{"formula": "GaInZnO4", "sg": "#160", "case": "Gd(Zn), ordered model, q = +1", "xc": "GGA-PBEsol", "remark": "its small supercell probably lowers the symmetry", "smallest eigenvalue of the on-site force-constant matrix of Gd [eV/Å²]": 18.0, "Gd self-force constant in the principal direction of intermediate stiffness [eV/Å²]": 18.0, "largest eigenvalue of the on-site force-constant matrix of Gd [eV/Å²]": 21.9}